rhombohedral CuFe₂S₄ (space group #160); r2SCAN; bulk modulus B_0: 107 GPa
Lu2CdS4 (space group I-42d); r2SCAN; bulk modulus B_0: 58 GPa